First-principles data

* CoRuHf3Si4 (Cm): hybrid DFT (HSE06) density of states within about 0.2 eV of the Fermi level 0.409 states/eV per atom
* HfSn₂S₅Se (Cm), at 1 gigapascals: r2SCAN+rVV10 longest distance from Sn to its first shell of neighbours 2.666 Å, change in volume -3.194 %